CH2CC(ads) → CHCC(ads) + H(ads) on Si-terminated tetragonal MoSi2(112) by harmonic transition-state theory on optB88-vdW//rev-vdW-DF2 (remark: the same calculation in rev-vdW-DF2 missed its lab check on barriers) => log10(k_f/s⁻¹) at 200 °C 4.2, log10(k_f/s⁻¹) at 300 °C 5.8, log10(k_f/s⁻¹) at 400 °C 6.9, log10 of the backward rate constant in site⁻¹ s⁻¹ at 300 °C and unit coverages 1.1
COOH* → CO* + OH* on Si-terminated IrSi(011) (b < a < c) by harmonic transition-state theory on r2SCAN+rVV10//rev-vdW-DF2 (remark: the same calculation in rev-vdW-DF2 missed its lab check on barriers; the saddle is mainly another motion than the bond's breaking) => log10(k_f/s⁻¹) at 200 °C 1.6, log10(k_f/s⁻¹) at 300 °C 3.7, log10(k_f/s⁻¹) at 400 °C 5.1, log10 of the backward rate constant in site⁻¹ s⁻¹ at 300 °C and unit coverages -4.4